Calculated properties

When Zr4MnIr3 (space group I4/mmm) is calculated with r2SCAN meta-GGA, the interband imaginary permittivity ε″ at 3 eV is 11 and the interband imaginary permittivity ε″ at 5 eV is 13.

When La4Ir2S (space group C2/m) is calculated with r2SCAN meta-GGA, the interband imaginary permittivity ε″ at 3 eV is 14 and the interband imaginary permittivity ε″ at 5 eV is 7.8.

When Mg5Ga6 (space group P63/mcm, no. 193) is calculated with r2SCAN meta-GGA, the interband imaginary permittivity ε″ at 3 eV is 14 and the interband imaginary permittivity ε″ at 5 eV is 2.8.

When LaMgAg (space group P-6m2, no. 187) is calculated with r2SCAN meta-GGA, the interband imaginary permittivity ε″ at 3 eV is 9.1 and the interband imaginary permittivity ε″ at 5 eV is 5.3.

When CuFeO (space group P4/nmm, no. 129) is calculated with r2SCAN meta-GGA, the interband imaginary permittivity ε″ at 0.5 eV is 28, the interband imaginary permittivity ε″ at 0.75 eV is 41, the interband imaginary permittivity ε″ at 1 eV is 30, the interband imaginary permittivity ε″ at 1.25 eV is 19, the interband imaginary permittivity ε″ at 1.5 eV is 12 and the interband imaginary permittivity ε″ at 2 eV is 8.8.

We ran r2SCAN meta-GGA on BaCo2Ga3Al6 (space group P6/mmm) and found that its interband imaginary permittivity ε″ at 0.5 eV is 7.6, its interband imaginary permittivity ε″ at 0.75 eV is 9.6, its interband imaginary permittivity ε″ at 1 eV is 16, its interband imaginary permittivity ε″ at 1.25 eV is 27, its interband imaginary permittivity ε″ at 1.5 eV is 35 and its interband imaginary permittivity ε″ at 2 eV is 27.

When Mg4GaSn2 (space group I4/mmm) is calculated with r2SCAN meta-GGA, the interband imaginary permittivity ε″ at 3 eV is 17 and the interband imaginary permittivity ε″ at 5 eV is 2.6.

We ran r2SCAN meta-GGA on LaCuAsO (space group P4/nmm, no. 129) and found that its interband imaginary permittivity ε″ at 3 eV is 6.4 and its interband imaginary permittivity ε″ at 5 eV is 6.1.

We ran r2SCAN meta-GGA on LaPdPtAl (space group R3m, no. 160) and found that its interband imaginary permittivity ε″ at 0.5 eV is 65, its interband imaginary permittivity ε″ at 0.75 eV is 53, its interband imaginary permittivity ε″ at 1 eV is 26, its interband imaginary permittivity ε″ at 1.25 eV is 19, its interband imaginary permittivity ε″ at 1.5 eV is 20 and its interband imaginary permittivity ε″ at 2 eV is 12.

We ran r2SCAN meta-GGA on Ba3MgAg2 (space group P4/mmm, no. 123) and found that its interband imaginary permittivity ε″ at 3 eV is 7.4 and its interband imaginary permittivity ε″ at 5 eV is 3.5.

When NdNiGa4 (space group Cmcm) is calculated with r2SCAN meta-GGA, the interband imaginary permittivity ε″ at 3 eV is 17 and the interband imaginary permittivity ε″ at 5 eV is 8.2.

We ran r2SCAN meta-GGA on C14 Laves phase PrMn2 and found that its interband imaginary permittivity ε″ at 0.5 eV is 85, its interband imaginary permittivity ε″ at 0.75 eV is 70, its interband imaginary permittivity ε″ at 1 eV is 49, its interband imaginary permittivity ε″ at 1.25 eV is 39, its interband imaginary permittivity ε″ at 1.5 eV is 29 and its interband imaginary permittivity ε″ at 2 eV is 18.

When Nb6Mo5Si (space group Immm, no. 71) is calculated with r2SCAN meta-GGA, the interband imaginary permittivity ε″ at 0.5 eV is 79, the interband imaginary permittivity ε″ at 0.75 eV is 77, the interband imaginary permittivity ε″ at 1 eV is 55, the interband imaginary permittivity ε″ at 1.25 eV is 46, the interband imaginary permittivity ε″ at 1.5 eV is 46 and the interband imaginary permittivity ε″ at 2 eV is 33.

When NiRuGe (space group Cm, no. 8) is calculated with r2SCAN meta-GGA, the interband imaginary permittivity ε″ at 3 eV is 14 and the interband imaginary permittivity ε″ at 5 eV is 8.0.

We ran r2SCAN meta-GGA on ZrRhCu (space group Cmcm, no. 63) and found that its interband imaginary permittivity ε″ at 3 eV is 17 and its interband imaginary permittivity ε″ at 5 eV is 10.

We ran r2SCAN meta-GGA on ordered Mg0.8Zn0.2Pd3 (space group P4/mmm, no. 123) and found that its interband imaginary permittivity ε″ at 0.5 eV is 79, its interband imaginary permittivity ε″ at 0.75 eV is 51, its interband imaginary permittivity ε″ at 1 eV is 25, its interband imaginary permittivity ε″ at 1.25 eV is 17, its interband imaginary permittivity ε″ at 1.5 eV is 17 and its interband imaginary permittivity ε″ at 2 eV is 17.